{"compound": "PdAg₃", "space_group": "I4/mmm", "system": "under uniaxial strain of +1.5% in the [001] direction", "method": "PET-OMat-S (machine-learned potential)", "volume [Å^3/atom]": 17.1}
{"compound": "CdHg₄Se₅", "space_group": "Imm2", "method": "DFT (LDA)", "volume [Å^3/atom]": 28.2}
{"compound": "PtFe₃Mn₄O₁₂", "space_group": "P-1", "method": "PBE+U", "ΔH_f [eV per atom]": -1.68}
{"compound": "In₄P₃Sb", "space_group": "R3m", "method": "PET-OMAD-S (machine-learned potential)", "volume [Å^3/atom]": 27.5}